DFT results

a-SiO2 with 1.4 free OH/nm², ligand transfer O* + WOF4 → O-WOF3* + F*, which hands F to a top Si atom (originally bonded to 4 O), in-plane supercell area: 1.45 nm2; transition-state theory on HSE06-D3(BJ)//r2SCAN+rVV10 (remark: not checked against measurements; a higher saddle may lie on the way; one patch of a glass that a learned potential made; the site is in a strained three-membered ring; the surface is metastable, as it has a lower form); log10 of the rate per empty site in s⁻¹ for gas-phase reactant at 1 Torr crossing the barrier at 150 °C 1.4; log10 of the rate per empty site in s⁻¹ for gas-phase reactant at 1 Torr crossing the barrier at 250 °C 1.2; log10 of the rate per empty site in s⁻¹ for gas-phase reactant at 1 Torr crossing the barrier at 350 °C 1.1; log10 k (k in s⁻¹) at 150 °C, starting from the adsorbed state 3.1; log10 k (k in s⁻¹) at 250 °C, starting from the adsorbed state 5.0; log10 k (k in s⁻¹) at 350 °C, starting from the adsorbed state 6.3